Simulation summary

HSE gives monoclinic RbKO$_2$ (C2/c) (+2.25% uniaxial strain along [001]) (remark: without LO-TO splitting) an ω$_{max}$(Γ) of 887 cm-1.

MACE-MPA-0 (machine-learned potential) gives tetragonal Y$_2$SiTe (I4$_1$/amd) (remark: without LO-TO splitting) an ω$_{max}$(Γ) of 288 cm-1.

r²SCAN+rVV10 predicts that V2PtS2Se4 (P3m1) (remark: without LO-TO splitting) has an ω$_{max}$(Γ) of 335 cm-1.

GGA-PBEsol predicts that HgZnSn2Sb4 (I-4) (remark: without LO-TO splitting) has an ω$_{max}$(Γ) of 188 cm-1.